Within LDA, substitutional Br on the Cl site (Br(Cl)) in Cs2SnCl2At2 (I4/mmm, no. 139) (on 1 of 10 sublattice sites) is found to have a substitution energy E_sub of 0.23 eV.